Computed values

formula, system, method, remark, result
SiH3CH2CHCH2 adsorbed on Si-terminated PtSi(011) (axes b < a < c), -, rev-vdW-DF2, -, minimum bond length from adsorbed-species carbon to surface silicon 1.93 Å; longest C-C bond length in the adsorbate 1.57 Å; r(C–Si) within the adsorbate 1.90 Å; max. Si-H bond length (adsorbate) 1.50 Å
CHC adsorbed on the Si-terminated NbSi2(10-12) surface, -, rev-vdW-DF2, -, minimum bond length from adsorbed-species carbon to surface silicon 1.87 Å; minimum bond length from adsorbed-species carbon to surface niobium 2.33 Å; C–C bond length in the adsorbate 1.42 Å; r(C–H) within the adsorbate 1.10 Å
CH2NH adsorbed on Ni/Si-terminated NiSi(111), -, rev-vdW-DF2, -, minimum bond length from adsorbed-species carbon to surface silicon 1.96 Å; minimum bond length from adsorbed-species nitrogen to surface silicon 1.92 Å; r(C–H) within the adsorbate 1.10 Å; r(C–N) within the adsorbate 1.51 Å; r(N–H) within the adsorbate 1.03 Å
CH3CH2CH2C adsorbed on C54-TiSi2(111) with Si termination, -, rev-vdW-DF2, -, minimum bond length from adsorbed-species carbon to surface silicon 1.89 Å; minimum bond length from adsorbed-species carbon to surface titanium 2.24 Å; longest C-C bond length in the adsorbate 1.55 Å
star-C4 adsorbed on Si-terminated tetragonal MoSi2(112), star-C4: three bare carbon atoms around a fourth, rev-vdW-DF2, the surface itself rearranges, minimum bond length from adsorbed-species carbon to surface silicon 1.86 Å; minimum bond length from adsorbed-species carbon to surface molybdenum 2.14 Å; longest C-C bond length in the adsorbate 1.50 Å
CH3CHO adsorbed on Co/Si-terminated CoSi2(110), -, rev-vdW-DF2, -, minimum bond length from adsorbed-species carbon to surface silicon 1.96 Å; minimum bond length from adsorbed-species oxygen to surface silicon 1.67 Å; max. C-H bond length (adsorbate) 1.11 Å; C–C bond length in the adsorbate 1.52 Å; r(C–O) within the adsorbate 1.44 Å
"CH2OH* on the Si-terminated RhSi(011) surface (MnP structure type, axes b < a < c)", -, rev-vdW-DF2, -, minimum bond length from adsorbed-species carbon to surface silicon 1.93 Å; max. C-H bond length (adsorbate) 1.11 Å; r(C–O) within the adsorbate 1.43 Å; r(O–H) within the adsorbate 0.98 Å
CH3C(CH2)CH3 adsorbed on the Si-terminated (112) surface of tetragonal WSi2, -, rev-vdW-DF2, -, minimum bond length from adsorbed-species carbon to surface silicon 1.94 Å; longest C-C bond length in the adsorbate 1.55 Å
CH3CHCHN(CH2)CH2 adsorbed on the Si-terminated NiSi2(111) surface, -, rev-vdW-DF2, -, minimum bond length from adsorbed-species carbon to surface silicon 1.99 Å; max. C-N bond length (adsorbate) 1.47 Å; longest C-C bond length in the adsorbate 1.52 Å
SiH3CH2CHCH2 adsorbed on Si-terminated IrSi(011) (axes b < a < c), -, rev-vdW-DF2, "a pose with a barely broken bond is lower; some starts fell apart, so it may be short-lived", minimum bond length from adsorbed-species carbon to surface silicon 1.89 Å; minimum bond length from adsorbed-species carbon to surface iridium 2.21 Å; longest C-C bond length in the adsorbate 1.54 Å; r(C–Si) within the adsorbate 1.90 Å; max. Si-H bond length (adsorbate) 1.50 Å
CH3CHCHC adsorbed on the Si-terminated Mo3Si(110) surface, -, rev-vdW-DF2, -, minimum bond length from adsorbed-species carbon to surface silicon 1.85 Å; minimum bond length from adsorbed-species carbon to surface molybdenum 2.16 Å; longest C-C bond length in the adsorbate 1.53 Å; max. C-H bond length (adsorbate) 1.11 Å